ordered In0.5Ga0.5TeI (space group #1) by optPBE-vdW → ΔE_mix vs. C2/m InTeI and C2/m GaTeI 8.231 meV atom⁻¹